Formula & Space group & System & Functional & Remark & Result \\
\hline
Al3Sc & Pm-3m & Re on Al's site, rich limits set by the pure elements or spontaneous vacancies, ignoring other compounds & r2SCAN & not checked against measurements & solution energy of Re under Al-rich conditions, relative to bulk Re 0.46 eV; solution energy of Re under Sc-rich conditions, relative to bulk Re -0.19 eV \\
cubic RuTi & Pm$\bar{3}$m, #221 & Pd substituting for Ru & r2SCAN & not checked against measurements & solution energy of Pd relative to bulk Pd and bulk Ru 0.99 eV \\
V2AlC & P63/mmc & interstitial B, most stable site, B next to 3 Al and 3 V, B taken from α-rhombohedral B & RPBE on rescaled r2SCAN geometries & not checked against measurements & E$_{sol}$ (no ZPE) 1.78 eV \\
amorphous phase of Y$_{2}$O$_{3}$ & - & one triplet O2 molecule, at one cell's lowest site, centred 1.74 Å from the nearest atom of the undisturbed glass, closest contact O to O 2.43 Å & r2SCAN+rVV10 & not checked against measurements; a learned potential made the glass; bonds of the glass change; the search can miss sites where the gas takes an electron or reacts; the gas is partly an ion, which semilocal DFT favours & solution energy (relative to the free gas, negative if bound) 0.41 eV; zero-point energy correction to the solution energy 0.04 eV \\